Q: What does ωB97M-V//ωB97X-D3(BJ) give for gaseous Fe(NO)2 (name: dinitrosyliron) (remark: not checked against measurements; spin-contaminated)?
A: The VEA is 1.69 eV.

Q: What does r²SCAN with semicore states give for an O atom (bonded to 3 In and 1 Zn at 1.98 to 2.19 Å) in amorphous InZnO_x (In/Zn = 1/3) (defect-free, melt-quenched sample 2) (remark: such values missed their lab check; a learned potential made the glass)?
A: The oxygen-17 quadrupolar coupling C_Q is -1.40 MHz.

Q: What does HSE06 ΔSCF on r²SCAN+rVV10 geometries give for a C atom (bonded to 4 F) of intact adsorbed CF4 on hydroxyl-covered monoclinic HfO$_2$(-111) with OH densities of 2.3 nm⁻² (terminal) and 2.3 nm⁻² (bridging) (adsorption density 0.76 nm⁻²) (remark: its lab check passed, but had no case like this; less sure, as electrons probably drifted into a level that the hole pulls down)?
A: The carbon 1s ionisation energy referred to the adsorbate-free surface's vacuum level after calibration against a single measured line is 301.26 eV.

Task: estimate the r²SCAN+rVV10 result for a Cl atom (bonded to Si; Cl-Si 2.05 Å; one of 2 alike) of intact adsorbed Si2Cl6 on bare C54-TiSi2(001) (coverage 0.64 per nm²) (remark: the thin slab distorts; the surface is metastable, as it has a lower form; partly dissociated, with a bond stretched by over 18%; at best metastable, as a reacted form is lower; a bond of the surface opens).
Answer: perpendicular height above the outermost heavy atom of the adsorbate-free substrate 5.1 Å